Computed values

formula  symmetry  case  method  remark  result
InGaZnO<sub>4</sub> glass  -  reaction Ga-O + H2O → Ga-OH + H-O of one molecule with one Ga-O bond, at one 1.91 Å bond of the attacked GaO5 unit, selected for low transition-state energy, the leaving O bound to 2 Ga and 1 In at 104° and 105° from the bond  r2SCAN on r2SCAN+rVV10 geometries  barely checked against measurements; a learned potential made the glass; other bonds change too; probably about 0.2 eV too low, to judge by coupled cluster on molecules; the search is unsure in glasses with a metal; includes the molecule's move from another atom, where it may react more easily; a higher saddle may lie on the way  activation energy relative to the molecule's lowest-energy state next to the bond 0.87 eV
Al1 As1  F-43m, No. 216  sheared along [-1-12] on (111), cell otherwise free to relax  DFT (r2SCAN)  -  minimum eigenvalue of the acoustic tensor at 21% shear strain 7.3 GPa; minimum eigenvalue of the acoustic tensor at 28% shear strain 0.6 GPa
gas-phase reaction ZrEt(OMe)3 → Zr(OMe)3 + Et  -  -  a collision-limit estimate on PBE0-D3(BJ)  not checked against measurements  log10 of an upper bound on the high-pressure rate constant in s⁻¹ at 400 °C -0.8
O3 W1  P2<sub>1</sub>/c, No. 14  Ba substitutional on W  DD-RSH-CAM  -  (0/2-) charge transition level above the VBM 2.34 eV; (0/2-) charge transition level below the CBM 1.52 eV; (2-/4-) charge transition level above the VBM 2.86 eV; (2-/4-) charge transition level below the CBM 1.00 eV